Calculated properties

Compound  Space group  System  Theory  Result
Nb3Te2I4  C2/m  -  r2SCAN+D4  net spin moment 0.00 μB per atom
Zn8FeGa3O9N3  P1  (100) surface  DFT (r2SCAN)  γ_surf 1.29 J/m2
huebnerite manganese tungstate(010) surface  -  slab: large  the study of adsorption in HSE06 (starting from r2SCAN's structures)  HSE06 adsorption energy of OH 1.07 eV
Sc2BiSe  R-3m  -  DFT (r2SCAN)  modulus of elasticity in shear 45 GPa; modulus of elasticity 111 GPa